First-principles data

DFT-HSE06 predicts that BiInCa2N (#123) has a density of states within about 0.4 eV of the Fermi level of 0.168 states/eV per atom.
MS-B86bl gives GaTi3 (#59) a density of states within about 0.2 eV of the Fermi level of 0.806 states/eV per atom.
DFT-r2SCAN predicts that the (11-20) facet of ZnPdF6 (#148) (film thickness 12.5 Å) has an ionization potential of 8.96 eV.
MS-B86bl predicts that NiIrNbMg (#216) has a density of states within about 0.4 eV of the Fermi level of 0.828 states/eV per atom.
WC predicts that the (110) facet of iron(II) fluoride (FeF2) (#12) (film thickness 9.2 Å) (remark: not the ground state) has an ionization potential of 4.43 eV.
MACE-MPA-0 (machine-learned potential) predicts that a neutral missing Hf atom (site 2 of 4) in Hf7C3 (#166) (supercell of 30 atoms, under hafnium-rich conditions) has a formation energy of 6.70 eV.
optPBE-vdW predicts that Hf4S3Se4Te (P3m1) has a formation energy of -1.44 eV per atom.
DFT-HSE06 gives the (110) facet of Sn4Au5Cu (#79) (film thickness 11.8 Å) a work function of 4.30 eV.
DFT-PBEsol gives the (010) surface of PuCoC2 (Amm2) (11.2 Å film) (remark: doubtful) a work function of 3.99 eV.
MS1 gives the (110) facet of BiInPd2Ti2 (#122) (film thickness 8.8 Å) a work function of 4.00 eV.
PET-OMat-S (machine-learned potential) gives CdPb4S2Te3 (#8) a volume of 31.4 Å³ per atom.
PET-OMAD-S (machine-learned potential) predicts that a K atom occupying a Sr lattice site in ZnPdMgSr (#160) (site fraction 1/13) has a substitution energy of 1.12 eV.